We ran r²SCAN on Li2PaSe3 [Immm, no. 71] and found that its CBM effective mass is 3.40 m0.
We ran r²SCAN on Ti6RuAl [C2/m] and found that its reflectance at 450 nm is 57 %, its reflectance at 550 nm is 55 %, its reflectance at 633 nm is 57 % and its reflectance at 650 nm is 57 %.
We ran r²SCAN on YRh2PdGa4 [R-3m] and found that its hyperbolic bandwidth is 0.00 eV and its average interband contribution to Im(ε) in the 800–2500 nm range is 41.
We ran r²SCAN on Mg2Ni2Ge3 [C2/m, no. 12] and found that its Re(ε) at 633 nm is -2.2 and its dielectric loss factor ε″ at 633 nm wavelength is 20.
We ran r2SCAN+rVV10 on Mg(BF4)3 [P63/m, no. 176] and found that its V_zz(Mg) is -1.23 ×10²¹ V/m², its EFG asymmetry parameter η at the Mg site is 0.00, its unsigned quadrupole coupling constant (QCC) of Mg is 5.91 MHz, its highest NQR transition frequency for Mg is 1.77 MHz, its V_zz(B) is -0.44 ×10²¹ V/m² and its EFG asymmetry parameter η at the B site is 0.84.
When RbNaCu2I4 [I222, no. 23] is calculated with r2SCAN + spin-orbit coupling, the energy separation of the spin-split valence bands is 23 meV, the linear spin-splitting coefficient for holes is 0.17 eV Å and the spin splitting of the conduction band is 0.00 meV.
When K4Mo5O15(SeO3)2·2H2O [C2] is calculated with r²SCAN, the ⟨q_Bader⟩(K) is 0.90 e, the ⟨q_Bader⟩(Mo) is 2.78 e, the ⟨q_Bader⟩(H) is 0.62 e, the ⟨q_Bader⟩(Se) is 2.10 e and the ⟨q_Bader⟩(O) is -1.05 e.
We ran r2SCAN+rVV10 on KCeGeSe4 [P21, no. 4] and found that its band-gap shift per unit pressure is -14.7 meV/GPa, its calculated dE_g/d ln V is 0.34 eV, its calculated direct band gap deformation potential ∂E_g,dir/∂ln V is 0.28 eV, its logarithmic volume derivative of the magnetic moment is 0.07 and its B is 23.3 GPa.
We ran r2SCAN + spin-orbit coupling on CrTiMoO6 [P42nm, no. 102] and found that its orbital moment μ_L of Cr for spins parallel to the c axis is -0.029 Bohr magnetons, its orbital moment μ_L of Mo for spins parallel to the c axis is -0.050 Bohr magnetons, its Cr orbital moment for magnetization along the a axis is -0.028 Bohr magnetons and its Mo orbital moment for magnetization along the a axis is -0.039 Bohr magnetons.
We ran r²SCAN on La11Fe4Ge6 [C2/m, no. 12] and found that its cell volume per atom is 27.1 Å³/atom.
We ran r²SCAN on Ca2Pd6Te [C2/m] and found that its ⟨q_Bader⟩(Ca) is 1.42 e, its ⟨q_Bader⟩(Pd) is -0.47 e and its ⟨q_Bader⟩(Te) is 0.00 e.
We ran r²SCAN on Ca2Pt2Ga [Immm, no. 71] and found that its unscreened plasma energy of the conduction electrons is 4.50 eV, its smallest eigenvalue of the unscreened plasma frequency tensor is 2.87 eV, its lowest plasmon excitation energy is 11.86 eV, its plasmonic quality factor −ε_1/ε_2 at 633 nm is 0.05, its total solar absorptance of an opaque surface is 42 % and its luminous transmittance of a 10 nm thick film is 43 %.
We ran r²SCAN on Zr4AuAlN2 [P-6m2, no. 187] and found that its absorption cross section per particle volume (C_abs/V) for a small sphere immersed in water, 400 to 700 nm is 16 μm²/μm³ and its absorption cross section per particle volume (C_abs/V) for a small sphere immersed in water, 700 to 1350 nm is 4.6 μm²/μm³.
When BaMn2As2 [I4/mmm, no. 139] is calculated with r²SCAN, the V_zz(Ba) is -3.21 ×10²¹ V/m², the EFG asymmetry parameter η at the Ba site is 0.00, the unsigned quadrupole coupling constant (QCC) of Ba is 18.3 MHz, the highest NQR transition frequency for Ba is 9.15 MHz, the V_zz(Mn) is 2.22 ×10²¹ V/m² and the EFG asymmetry parameter η at the Mn site is 0.00.
When La2YMg3Ir2Pt [Amm2, no. 38] is calculated with r²SCAN, the C11 is 126 GPa, the C12 is 72.6 GPa, the C13 is 70.3 GPa, the C22 is 116 GPa, the C23 is 59.8 GPa and the C33 is 126 GPa.
When Sc2Ni3Si [R-3m, no. 166] is calculated with r²SCAN, the Im ε_inter at ħω = 3 eV is 11 and the Im ε_inter at ħω = 5 eV is 7.5.